Simulation summary

formula  space group  functional  maximum first-shell O–neighbour separation r$_{max}$ [Å]
CaV2O6  C2/m  DFT (r2SCAN)  1.985